r²SCAN+rVV10 run on clean RuAl(110) surface, surface Ru atom (bonded to 6 Al and 4 Ru, and to C of the adsorbate; level with the adsorbate-free surface's top heavy atom; one of 2 alike) beside reacted CF (split into C (on Al and Ru) and F (on Al and Ru)), 1.00 nm⁻² coverage (remark: other products may be lower) finished: shortest bond length Ru-Al = 2.55 Å, longest bond length Ru-Al = 2.66 Å, shortest bond length Ru-Ru = 2.92 Å, longest bond length Ru-Ru = 3.01 Å, bond length Ru-C (to the adsorbate) = 1.85 Å